Calculated properties

Task: estimate the r²SCAN on HSE06 geometries result for a substitutional Fe impurity at the Ga site paired with a substitutional S impurity at the N site (Fe<sub>Ga</sub>–S<sub>N</sub>) in wurtzite GaN (#186) (charge +1, spin 5/2, about C3v symmetry, nucleus: Ga with 3 N at 1.91 Å and 1 S at 2.26 Å, 3.75 Å from the atom with the most spin, mean of 3 alike) (remark: the isotropic part lacks core polarization; in a test radical the isotropic part was over 25% off the all-electron value).
Answer: gallium-69 contact hyperfine constant -2.48 MHz and axial hyperfine coupling constant b of ⁶⁹Ga (with A∥ = a + 2b) 0.63 MHz